Simulation summary

Crystal	Symmetry	Theory	Result
Ga₂HfNb₂	P4/mbm	DFT (r2SCAN)	Ga 4p electron count per atom (filled states) 2.3; occupied Ga 4p band center relative to the Fermi level -2.64 eV
Ac₅As₂ClO₁₀	C2/m	DFT (r2SCAN)	Ac 6d electron count per atom (filled states) 1.1; DOS-weighted average of E − E_VBM over occupied Ac 6d states -2.25 eV; Ac 5f electron count per atom (filled states) 0.4; DOS-weighted average of E − E_VBM over occupied Ac 5f states -1.71 eV; As 4s electron count per atom (filled states) 1.2; DOS-weighted average of E − E_VBM over occupied As 4s states -6.81 eV
CrCuSrTe₃	Cmcm	r2SCAN+rVV10	Cu 3d electron count per atom (filled states) 9.8; occupied Cu 3d band center relative to the Fermi level -2.60 eV; Cr 3d electron count per atom (filled states) 4.8; occupied Cr 3d band center relative to the Fermi level -2.31 eV; Te 5s electron count per atom (filled states) 1.8; occupied Te 5s band center relative to the Fermi level -11.37 eV
CuS	P63mc	DFT (r2SCAN)	Cu 3d electron count per atom (filled states) 9.5; occupied Cu 3d band center relative to the Fermi level -2.72 eV; S 3p electron count per atom (filled states) 4.8; occupied S 3p band center relative to the Fermi level -3.50 eV
Sr3Pt2O6	C2/c	DFT (r2SCAN)	Pt 5d electron count per atom (filled states) 8.0; DOS-weighted average of E − E_VBM over occupied Pt 5d states -3.19 eV; O 2p electron count per atom (filled states) 5.1; DOS-weighted average of E − E_VBM over occupied O 2p states -3.38 eV
Ca₃Ga₂La	Pmc2₁	DFT (r2SCAN)	Ga 4p electron count per atom (filled states) 3.2; occupied Ga 4p band center relative to the Fermi level -0.97 eV
Ir₃Si₅U₂	Ibam	DFT (r2SCAN)	Si 3p electron count per atom (filled states) 2.6; occupied Si 3p band center relative to the Fermi level -4.27 eV
Cr₂GeMnTe₆	R3	r2SCAN+rVV10	Ge 4p electron count per atom (filled states) 2.3; Te 5s electron count per atom (filled states) 1.8; occupied Te 5s band center relative to the Fermi level -11.41 eV; Te 5p electron count per atom (filled states) 4.4; occupied Te 5p band center relative to the Fermi level -2.94 eV
FeGe₃Pr	I4mm	DFT (r2SCAN)	Ge 4p electron count per atom (filled states) 2.7; occupied Ge 4p band center relative to the Fermi level -3.22 eV
V6GaAl	Amm2	DFT (r2SCAN)	Al 3p electron count per atom (filled states) 2.6; occupied Al 3p band center relative to the Fermi level -2.63 eV
O₁₁PbTa₄	R32	DFT (r2SCAN)	Pb 6s electron count per atom (filled states) 1.9; DOS-weighted average of E − E_VBM over occupied Pb 6s states -4.81 eV; Pb 6p electron count per atom (filled states) 0.7; DOS-weighted average of E − E_VBM over occupied Pb 6p states -3.00 eV; Ta 5d electron count per atom (filled states) 2.3; DOS-weighted average of E − E_VBM over occupied Ta 5d states -3.85 eV
IrLa₂P₂Pd	P6̄m2	DFT (r2SCAN)	La 5d electron count per atom (filled states) 2.0; occupied La 5d band center relative to the Fermi level -2.82 eV; La 4f electron count per atom (filled states) 0.2; occupied La 4f band center relative to the Fermi level -1.84 eV; Ir 5d electron count per atom (filled states) 8.1; occupied Ir 5d band center relative to the Fermi level -2.59 eV
Ir₄La₃Zn₇	C2/m	DFT (r2SCAN)	Zn 3d electron count per atom (filled states) 10; occupied Zn 3d band center relative to the Fermi level -7.40 eV
C₈H₆O₄S₂W	P1̄	r2SCAN+rVV10	O 2p electron count per atom (filled states) 4.4; DOS-weighted average of E − E_VBM over occupied O 2p states -6.71 eV; S 3p electron count per atom (filled states) 4.2; DOS-weighted average of E − E_VBM over occupied S 3p states -2.72 eV
In₂PdRh₂Sc₅	P4/mbm	DFT (r2SCAN)	In 5s electron count per atom (filled states) 1.3; occupied In 5s band center relative to the Fermi level -5.69 eV; In 5p electron count per atom (filled states) 2.5; occupied In 5p band center relative to the Fermi level -2.40 eV
GeHg₂P₄Si	I4̄	DFT (r2SCAN)	Hg 5d electron count per atom (filled states) 9.9; DOS-weighted average of E − E_VBM over occupied Hg 5d states -7.18 eV; Ge 4s electron count per atom (filled states) 1.3; DOS-weighted average of E − E_VBM over occupied Ge 4s states -10.12 eV; Ge 4p electron count per atom (filled states) 2.4; Si 3p electron count per atom (filled states) 2.4